(101)-oriented alpha-cristobalite SiO2 with 4.9 Q3 Si-OH surface sites per nm², band of the symmetric Mo-Cl stretch of Cl bonded to Mo (one mode per cell) at the reacting site before the step O-MoCl4* + H2O + H2O → O-MoCl3(OH)* + HCl + H2O (earlier: MoCl5 binds at O-H and loses Cl as HCl), simulation cell of 1.6 nm² by r2SCAN+rVV10 => average length of the bonds undergoing the stretching vibration 2.253 Å, longitudinal Cartesian force constant between the bonded atoms 14.1 eV/Å²
a-InGaZnO4 cooled at a rate of 3 × 10¹² K/s, O atom (bonded to 1 In, 1 Ga and 2 Zn; 3.17 Å from the defect) at interstitial H (charge -1; as a hydroxyl; nearest metals Ga at 2.4 Å, Zn at 2.5 Å, Zn at 2.9 Å, Zn at 2.9 Å and Ga at 3.1 Å) by r²SCAN (remark: not checked against measurements; a learned potential made the glass; metals trap two of the electrons, and in HSE06 such forms are almost never as stable as charge +1; without the cell's charged background, about 0.2 eV higher per unit of positive charge; with the core hole its sign may differ) => initial-state O 1s core-level binding energy shift relative to the O average in the defect-free film -0.15 eV, initial-state oxygen 1s core-electron binding energy minus that of the same atom without the defect -0.42 eV